Computed values

According to r²SCAN, YAgO3 in Pbcm, #57 has a bulk modulus K of 120 GPa.

According to r2SCAN+rVV10, ordered SrSe0.5S0.5 in P4/nmm, #129 has a bulk modulus K of 50 GPa.